{"compound": "amorphous SiO2 with 4.1 OH/nm²", "system": "reaction OH* + toluidine → C7H8N* + H2O (toluidine = p-toluidine), 1.45 nm² cell", "method": "ωB97M-V//r2SCAN+rVV10", "remark": "r2SCAN+rVV10 missed its lab check on barriers; one patch of a glass that a learned potential made; the slab has a lower form", "activation barrier from the adsorbed state [eV]": 1.82, "ΔE‡ relative to the separated reactants [eV]": 0.64}